AcAsOZn(101) surface [P4/nmm], 7.6 Å thick film
functional: BEEF-vdW
E_vac − E_CBM: 2.31 eV

Ni3In [P63/mmc]
functional: TASK
density of states within about 0.4 eV of the Fermi energy: 0.837 states/eV per atom
spin polarization near EF: -53.79 %
largest local spin magnetic moment μ_spin: 0.311 μB